[rev-vdW-DF2] bare W(110) surface, ordered monolayer of C6H6O (R-OH → RO* + ½ H2, R = phenyl), 4.72 molecules per nm², 2 per cell (remark: not checked against measurements): φ (uncoated substrate) = 5.10 eV
[RPBE on r2SCAN geometries] Pd2Si (P-62m), Sb diffusion by exchange with a vacancy, on Pd's site, paired with a vacancy of Pd, rich limits set by the pure elements or spontaneous vacancies, ignoring other compounds (remark: the same calculation in r2SCAN missed its lab check; the whole cell distorts, so it may depend on the cell's size; an upper bound; diffusion in real samples may be far faster): activation energy for diffusion including vacancy formation in the palladium-rich limit = 2.22 eV, activation energy for diffusion including vacancy formation in the silicon-rich limit = 1.23 eV
[r2SCAN molecular dynamics] hydroxylated monoclinic HfO2(001), with 7.6 bridging OH per nm², then modified (added HF: 5.7 per nm²), recoil ejection of HfF from the surface, kick along the outward normal to the group HfF as a whole, which has 5 Hf-O and 1 Hf-F bonds to the surface and whose Hf lies 1.93 Å below the highest atom, 1.06 nm² cell at 0 K, one trajectory after a recoil of 13.02 eV, the departing fragment being the kicked atoms with any ligands that hung on them, less any that have broken away (remark: may be off, as the trajectory didn't conserve energy well): vertical rise of the escaping fragment at 14.8 fs = 0.51 Å, vertical rise of the escaping fragment at 31.3 fs = 1.02 Å, vertical rise of the escaping fragment at 50.8 fs = 1.53 Å, vertical rise of the escaping fragment at 73.3 fs = 2.02 Å, vertical rise of the escaping fragment at 103.3 fs = 2.50 Å, vertical rise of the escaping fragment at 148.3 fs = 3.01 Å
[HSE06 on r2SCAN+rVV10 geometries] polar orthorhombic (Pca21) Hf0.5Zr0.5O2 with Sc on 6.25% of the cation sites and Cl on 3.12% of the anion sites, stress-free, one quasi-random Hf15Zr15Sc2O62Cl2 cell, uniform polarization reversal with the polar and spacer layers swapping roles (remark: not checked against measurements; may be too low, as this method's own top may lie elsewhere): ΔE_sw (switching barrier) = 42.0 meV per formula unit
[B3LYP-D4/C-PCM] GeH(OH)2-GeH3 as a germanium cluster model, Ge-Ge bond oxidized by H2O2(aq) with F⁻(aq), 3 further explicit waters, etchant at 1 mol/L, its parts already together, multistep oxidation (remark: this method missed its lab check; ωB97M-V's barriers for Ge and SiGe are far above those from measured etch rates): Gibbs free energy increase at 25 °C between the two points that define the ωB97M-V barrier = 108.7 kJ mol⁻¹
[DFT-r2SCAN] oxygen vacancy near the Al2SiO5/GaN(0001) interface, 2.5 Å into the amorphous Al2SiO5 from interface 2, the N face, (000-1), of GaN against Al2SiO5, at a site bonded to 1 Al + 1 Si, Fermi level at the VBM of GaN, against O2 molecules (remark: one site in one model; a nearby site is lower; a lower state of another sort isn't counted; not converged with the cell's size; a lower structure may be missing; not checked against measurements): E_f (q = +2) = 2.03 eV
[RPBE on r2SCAN geometries] interstitially incorporated Si in amorphous Pd80Si20, relaxed from the largest voids, mean over sites (remark: the same calculation in r2SCAN missed its lab check; a learned potential made the glass; some hops end in hardly any well; single hops understate the barrier to diffusion): smallest single-jump activation barrier = 0.46 eV
[DFT-PBEsol] alpha-cristobalite SiO2 (101) surface carrying 4.9 × 10¹⁴ single silanols/cm², band of the O-H stretch of OH bonded to Si (one mode per cell) at the reacting site before the step O-SiMe3* + AlMe2(OiPr) → O-AlMe(OiPr)* + SiMe4 (earlier: SiMe3(NMe2) binds at O-H and loses NMe2 as HNMe2), 1.6 nm² cell: average interatomic distance in the bonds that stretch = 0.975 Å
[DFT-r2SCAN] ordered Hf0.5Zr0.5O2 (Pc), La-on-Zr substitution next to a Ga-on-Hf substitution, polar orthorhombic phase, Hf and Zr in alternate (001) planes, charge -2 (remark: such values missed their lab check): O 1s XPS binding energy shift from the pristine host (initial-state approximation, one atom 3.9 Å away from the defect center) = -0.49 eV, O 1s XPS binding energy shift from the pristine host (initial-state approximation, one atom 4.1 Å away from the defect center) = -0.46 eV
[r2SCAN+rVV10] aluminum-doped Hf0.25Zr0.75O2 in the polar Pca2_1 phase, Al on 6.25% of cation sites with compensating V_O on 1.56% of O sites, stress-free, one quasi-random Zr23Hf7Al2O63 cell (remark: not checked against measurements): a-axis lattice parameter = 5.249 Å, b-axis length = 5.032 Å, c-axis lattice constant = 5.062 Å
[a mean-field microkinetic model on rev-vdW-DF2 (worse than guessing on published processes)] thermal ALD of NiAl on Al/Ni-terminated NiAl(110) from Ni(iPr-amd)2, then AlCl3, then H2, doses: 10 Pa for 2 s then 100 Pa for 10 s then 100 Pa for 10 s, with 5 s purges, iPr-amd: N,N'-diisopropylacetamidinate (remark: this model missed its lab check; the precursor already loosens a ligand as it lands; the model has no sink for the precursor's carbon, so any that stays limits growth; no growth of NiAl, with solid AlN favoured; that may be false, as this functional puts deposition too far uphill): net growth per cycle (GPC) of Al at 100 °C = 0.00 atoms/nm², net growth per cycle (GPC) of Ni at 100 °C = 0.00 atoms/nm², net growth per cycle (GPC) of Al at 200 °C = 0.046 atoms/nm², net growth per cycle (GPC) of Ni at 200 °C = 0.075 atoms/nm²
[DD-r2SCAN] monoclinic ZrO2 (P21/c), Ag on Zr's site, net spin 1 μB at charge -2 and 0 μB at charge -3 (remark: such values missed their lab check): FWHM at 0 K of the luminescence from electron capture by a centre of charge -2 = 0.48 eV
[DFT-HSE06] V_O with added Cl near the a-Al2O3/a-SiO2 interface, 1.2 Å into the amorphous Al2O3 from interface 1 (remark: one site in one model; a metastable level; the glass itself may hold the carrier; includes a wider rearrangement of the stack; this method missed its lab check): trap energy E_T − E_V for the +1/0 transition, with respect to the a-Al2O3 valence band = 4.64 eV
[DFT-r2SCAN] a-In–Ga–Zn–O with cation ratio In:Ga:Zn = 10:1:1, In atom (neighbours O at 2.15, 2.17, 2.22 and 2.43 Å; H at 1.73 Å; nearest metal Ga at 3.17 Å; 1.73 Å from the defect) at an O vacancy holding two H (charge 0; as two H on metals; the missing O was bonded to 3 In and 1 Ga; nearest metals Ga at 1.8 Å, In at 2.3 Å, In at 2.4 Å, In at 2.5 Å and In at 3.6 Å) (remark: such values missed their lab check, which had only other elements; a learned potential made the glass; includes a lasting rearrangement of the glass): C_Q (e²qQ/h) of ¹¹⁵In = -395 MHz, quadrupole asymmetry parameter η = 0.84
[r2SCAN+rVV10] Hf0.5Zr0.5O2 (polar orthorhombic, No. 29) doped with Y on 3.12% of cation sites and F on 1.56% of anion sites, stress-free, one quasi-random Zr16Hf15YO63F cell, single domain, axis 1 the long one and 3 along the polarization as counted from fluorite (remark: not checked against measurements): d33 = -2.4 pm/V, d31 = -2.4 pm/V, d32 = -2.4 pm/V, d15 = -2.6 pm/V, d24 = 7.4 pm/V, effective d33,f of a film clamped by its substrate, along c = -3.90 pm/V
[HSE06 on r2SCAN geometries] a-In–Ga–Zn–O with cation ratio In:Ga:Zn = 3:2:1, In atom (bonded to 6 O at 2.04 to 2.35 Å) (the higher in coupling of 2 such), defect-free, quenched sample 5 (remark: such values missed their lab check, which had only other elements; a learned potential made the glass): C_Q (e²qQ/h) of ¹¹⁵In = 296 MHz